crystal  case  functional  Wiberg bond order from Ga to the ligand's phenolic O  Wiberg bond order from Ga to the ligand's phenolic OH  lowest Wiberg index between gallium and an aqua ligand  largest Wiberg index between gallium and any aqua ligand
dication [Ga(C₆H₅O₂)(H₂O)₄]²⁺ in water  octahedral, singlet, ligand bound by 1 phenolic O and 1 phenolic OH, protonated at coordinated phenolic O; ligand, in any protonation state: catecholate  ωB97M-V/SMD//B3LYP-D4 with no outer waters  0.57  0.33  0.38  0.40